First-principles data

At the r2SCAN+rVV10 level, a short-circuited Mo(110)/Hf0.5Zr0.5O2(001)/Mo(110) capacitor with a polar Pca2_1 film (8 cation planes thick, ordered alloy, bcc Mo strained to fit the film, abrupt single-domain model, polarization counted from cubic fluorite) (remark: not checked against measurements) shows an internal electric field along the film normal (positive along the polarization) of -0.4 MV/cm.